| Crystal | Space group | Functional | ΔHf [eV/atom] |
|---|---|---|---|
| Cd4HgS4Se | R3m, no. 160 | SG4 | -0.46 |